Computed values

r2SCAN predicts that Ba2O(SO4) (space group C2/m) has a distance between the nearest sulfur and oxygen atoms of 1.47 Å and a distance between the nearest barium and oxygen atoms of 2.42 Å. r2SCAN predicts that Sc<sub>4</sub>Ti<sub>3</sub>O<sub>12</sub> (space group P1) has a mean force-constant self-term for Sc of 245 N/m, a mean force-constant self-term for Ti of 320 N/m and a mean force-constant self-term for O of 212 N/m.